DFT results

Within DFT-HSE06, Sb2TeSe2 (space group P2_1/m) is found to have a calculated minimum direct energy gap of 0.72 eV.